First-principles data

CuAu-ordered GaAlAs2, Re atom occupying a Ga lattice site, alloy with ordered site occupancies
functional: hybrid DFT (HSE06)
no-phonon line energy for electron trapping by the defect in charge state +1: 1.29 eV
lattice reorganization energy λ (e⁻ capture, initial q = +1): 0.08 eV
PL band maximum ħω_max for radiative capture of a CBM electron in charge state +1: 1.20 eV
emission linewidth at room temperature for electron capture by the +1 charge state: 0.15 eV

cubic Mg1 Se4 Zn3 (P-43m), Zr atom occupying a Mg lattice site, alloy with ordered site occupancies
functional: r2SCAN with HSE06 band edges
ZPL energy for hole capture by the +1 charge state: 1.57 eV
Franck-Condon shift dFC for capture of a hole by a center of charge +1: 0.33 eV
average vibrational quantum for hole capture by a center of charge +1: 24 meV
lower limit on the Huang–Rhys factor for hole capture by a center of charge +1: 13.7
classical barrier ΔEb for non-radiative hole capture in the +1 charge state: 1.19 eV
PL band width W(300 K) for hole capture by the +1 state: 0.32 eV

MgZnSe2 (P-4m2), Sb on Mg's site, an ordered alloy
functional: hybrid DFT (HSE06)
ZPL energy for hole capture by the 0 charge state: 2.11 eV
Franck-Condon shift dFC for capture of a hole by a center of charge 0: 0.76 eV
average vibrational quantum for hole capture by a center of charge 0: 16 meV
lower limit on the Huang–Rhys factor for hole capture by a center of charge 0: 49.0
classical barrier ΔEb for non-radiative hole capture in the 0 charge state: 0.59 eV
vertical emission energy for radiative hole capture by the 0 state: 1.34 eV